DFT results

At the LDA on r2SCAN+rVV10 geometries level, a freestanding (101)-oriented tetragonal HfO₂ (P42/nmc) thin film with a thickness of 6 cation layers (indexed on a 3.6 × 3.6 × 5.2 Å cell, bare, doped with 1 Nb for Hf and 1 N for O per 45 Å² cell, dopants in the middle layers) (remark: not checked against measurements; the doped film is only metastable) shows a solution energy (taking up monoclinic NbON and giving off monoclinic HfO2) of 0.621 eV per Nb and an unsigned change in vacuum-level step relative to the undoped film of 0.03 eV.